alpha-Al2O3 (space group R-3c), C on Al's site next to N on O's site, charge -2, C1 symmetry, local vibrational mode: the only one, mainly a stretch of C-N by PBEsol at r2SCAN's lattice (remark: its lab check passed, but had no case like this) -> harmonic vibrational wavenumber 1691 cm^-1
gaseous SnBrI⁺, doublet, cation of: bromoiodotin by ωB97X-D3(BJ) -> harmonic wavenumber of normal mode 1 of 3 in order of increasing frequency 120 cm^-1, harmonic wavenumber of normal mode 2 of 3 in order of increasing frequency 165 cm^-1, harmonic wavenumber of normal mode 3 of 3 in order of increasing frequency 257 cm^-1
α-quartz SiO2, Cu_i–C_Si, charge +1, C2 symmetry, local vibrational mode: the highest of 4 by HSE06 at r2SCAN's lattice (remark: its lab check passed, but had no case like this; the structure may be metastable in r2SCAN; may lie within the host's longitudinal optical band) -> harmonic vibrational wavenumber 1271 cm^-1
cubic CaF2, Vac_F–O_F, charge 0, C2v symmetry, local vibrational mode: the 2nd highest of 3 by HSE06 at r2SCAN's lattice (remark: may lie within the host's longitudinal optical band) -> harmonic vibrational wavenumber 457 cm^-1
gaseous MnOCl2⁺, quintet, rearranged, cation of: dichlorooxomanganese by ωB97X-D3(BJ) -> harmonic wavenumber of normal mode 1 of 6 in order of increasing frequency 74 cm^-1, harmonic wavenumber of normal mode 2 of 6 in order of increasing frequency 85 cm^-1, harmonic wavenumber of normal mode 3 of 6 in order of increasing frequency 246 cm^-1, harmonic wavenumber of normal mode 4 of 6 in order of increasing frequency 502 cm^-1, harmonic wavenumber of normal mode 5 of 6 in order of increasing frequency 594 cm^-1, harmonic wavenumber of normal mode 6 of 6 in order of increasing frequency 792 cm^-1
(0001)-oriented β-Si3N4 with 6.0 NH2 and 6.0 NH surface species per nm², gain peak (mostly the C-O stretch of CO bonded to Mo; the lower in wavenumber of 2 such) in the infrared difference spectrum (after less before, reacting groups only, field normal to the surface, 20 cm-1 line width) of the step Mo(CO)6 → Mo(CO)5* + CO, 1.5 nm² surface cell by r2SCAN+rVV10 (remark: such values missed their lab check in r2SCAN+rVV10; the product may have lower forms) -> ω_harm 2015 cm^-1
otherwise H-passivated Si(001)-(2×1) surface, band of the Ge-H stretch of GeH bonded to three Si (one mode per cell) at the reacting site before the step I* + H* → HI(g) (at facing atoms of two dimer rows (Si-I and Ge-H)), 2.4 nm² surface cell by rev-vdW-DF2 -> ω_harm 1996 cm^-1
m-HfO2, Zr_Hf–C_O, charge +4, at a 3-fold site of O, C1 symmetry, local vibrational mode: the 2nd highest of 3, mainly a stretch of O-C by HSE06 at r2SCAN's lattice (remark: its lab check passed, but had no case like this) -> harmonic vibrational wavenumber 1250 cm^-1
4H-SiC (space group P63mc), Ga on Si's site next to interstitial O, 4H polytype, charge +1, Cs symmetry, local vibrational mode: the 3rd highest of 3, mainly a stretch of Si-O, in a phonon gap by r²SCAN (remark: its lab check passed, but had no case like this) -> harmonic vibrational wavenumber 704 cm^-1, harmonic vibrational frequency with ¹⁸O substituted for ¹⁶O at the defect O atom 693 cm^-1, harmonic wavenumber for ²⁸Si → ³⁰Si substitution at a site 1.69 Å from the O atom of the defect 699 cm^-1
clean Si0.75Ge0.25(001)-2×1, band of the Ge-H stretch of GeH3 bonded to Si (one mode per cell) at the reacting site after the step GeH4(g) → GeH3* + H* (at the two atoms of one dimer (bare Si and bare Si)), 2.4 nm² cell by rev-vdW-DF2 (remark: the product may have lower forms) -> ω_harm 2054 cm^-1
Ge(110) covered with hydrogen except at the reacting site, band of the Ge-Si stretch of SiH bonded to two Cl and Ge (one mode per cell) at the reacting site after the step SiH2Cl2(g) → SiHCl2* + H* (at two bonded surface atoms (bare Ge and bare Ge)), 1.4 nm² surface cell by r2SCAN+rVV10 (remark: the product may have lower forms) -> ω_harm 331 cm^-1, harmonic band position after H → D exchange 319 cm^-1
adsorbate-free Ru(0001), band of the umbrella of CH3 bonded to Ru and Si (2 modes per cell) at the reacting site before the step Cl* + SiMe3* → SiMe3Cl (earlier: SiMe3Cl dissociates at its bond to Cl), 1.0 nm² surface cell by r2SCAN+rVV10 (remark: such values missed their lab check in r2SCAN+rVV10) -> harmonic band position averaged over modes with intensities as weights 1306 cm^-1, harmonic band position after H → D exchange 992 cm^-1
gaseous SnOI⁻, singlet, anion of: iodooxotin by ωB97X-D3(BJ) -> harmonic wavenumber of normal mode 1 of 3 in order of increasing frequency 114 cm^-1, harmonic wavenumber of normal mode 2 of 3 in order of increasing frequency 165 cm^-1, harmonic wavenumber of normal mode 3 of 3 in order of increasing frequency 814 cm^-1
cubic diamond (C), H_i–Be_C, charge -1, Cs symmetry, local vibrational mode: the 3rd highest of 3 by RPBE at r2SCAN's lattice -> harmonic vibrational wavenumber 1393 cm^-1
monoclinic ZrO2 (space group P21/c), Hf on Zr's site next to interstitial H, charge -1, C1 symmetry, local vibrational mode: the 2nd highest of 3 by HSE06 at r2SCAN's lattice -> harmonic vibrational wavenumber 1359 cm^-1
beta-Ga2O3 (space group C2/m), vacancy of Ga next to interstitial H, charge -1, at a 4-fold site of Ga, Cs symmetry, local vibrational mode: the highest of 2, mainly a stretch of O-H by PBEsol at r2SCAN's lattice -> harmonic vibrational wavenumber 3390 cm^-1
Pt(111), with a quarter layer of O in fcc hollows (2×2), band of the antisymmetric Pt-O stretch of O bonded to three Pt (8 modes per cell), 1.1 nm² surface cell by rev-vdW-DF2 (remark: such values missed their lab check in r2SCAN+rVV10) -> harmonic band position averaged over modes with intensities as weights 397 cm^-1
otherwise clean GaN(10-10), band of the Ga-H stretch of GaH bonded to three N (one mode per cell) at the reacting site before the step H* + H* → H2(g) (at two bonded surface atoms (Ga-H and N-H)), 1.3 nm² surface cell by rev-vdW-DF2 -> ω_harm 1929 cm^-1